DFT results

Task: estimate the HSE12s result for the (0001) surface of Ti3Mo2 (R-3m) (4.6 Å film).
Answer: WF 3.6 eV

Q: What does DFT (r2SCAN) give for the (100) surface of Sc2Zn2Al (P4/mbm) (6.7 Å film)?
A: The ⟨d_NN⟩ is 2.644 Å, the separation of the film's two opposite outermost atomic planes is 5.317 Å and the shortest interatomic contact is 2.523 Å.

Task: estimate the TM result for a F-on-C substitution in nickel carbide (R-3c, No. 167) (1-in-8 replacement) (remark: doubtful: the average over energy may be far from the value at the Fermi level itself, and can even change the other way).
Answer: electronic DOS in a window of about ±0.4 eV centered on the Fermi energy 0.723 states/eV per atom

Q: What does HSEsol give for HfZrMo(100) (I4mm, No. 107) (5.0 Å slab)?
A: The electronic DOS in a window of about ±0.2 eV centered on the Fermi energy is 0.967 states/eV per atom.

Q: What does HISS+SOC give for SrPbSe2(110) (P4/mmm, No. 123) (18.4 Å slab)?
A: The electron affinity χ is 3.6 eV.

Q: What does rVV10 give for neutral Hf on the vanadium site (next to 3 Se and 3 Te) in Hf3V2Se9Te (P3m1, No. 156) (45 atoms per supercell)?
A: The maximum spin magnetic moment on a single atom is 1.339 μB.

Q: What does r2SCAN+SOC give for CsBiN (C2/m, No. 12)?
A: The electronic DOS in a window of about ±0.2 eV centered on the Fermi energy is 0.550 states/eV per atom.

Task: estimate the hybrid DFT (HSE06) result for Pt2Ni(100) (I4/mmm, No. 139) (8.1 Å slab).
Answer: electronic DOS in a window of about ±0.2 eV centered on the Fermi energy 0.442 states/eV per atom, spin polarisation in the vicinity of the Fermi level -46.73 % and maximum spin magnetic moment on a single atom 1.414 μB